First-principles data

Sn2SbTe in R-3m was studied in r²SCAN+rVV10, where its Wulff-averaged surface energy equals 0.44 J/m2, its area fraction of the dominant facet family in the Wulff shape equals 40 %, its flatness of the Wulff construction equals 1, its elongation of the Wulff polyhedron equals 1, its Wulff shape sphericity Ψ equals 0.94 and its formation energy of a 5-nanometer particle equals -0.011 eV/atom.
Within DFT-r2SCAN, 2H-BaNiO3 in P63/mmc is found to have a Wulff-averaged surface energy of 0.90 J/m2, an area fraction of the dominant facet family in the Wulff shape of 70 %, a flatness of the Wulff construction of 1, an elongation of the Wulff polyhedron of 2.52, a Wulff shape sphericity Ψ of 0.85 and a formation energy of a 5-nanometer particle of -1.853 eV/atom.
Ba2WRe2O12 in P-1, triclinic was studied in DFT-r2SCAN, where its Wulff-averaged surface energy equals 0.23 J/m2, its area fraction of the dominant facet family in the Wulff shape equals 52 %, its flatness of the Wulff construction equals 2.16, its elongation of the Wulff polyhedron equals 1.06, its Wulff shape sphericity Ψ equals 0.79 and its formation energy of a 5-nanometer particle equals -2.376 eV/atom.
Lu2SiO5 in P21/c, monoclinic was studied in r²SCAN+rVV10, where its Wulff-averaged surface energy equals 1.23 J/m2, its area fraction of the dominant facet family in the Wulff shape equals 32 %, its flatness of the Wulff construction equals 1.13, its elongation of the Wulff polyhedron equals 1.52, its Wulff shape sphericity Ψ equals 0.86 and its formation energy of a 5-nanometer particle equals -3.533 eV/atom.